DFT results

GaIn2P2As in No. 8 / LAK / CBM effective mass 0.10 m0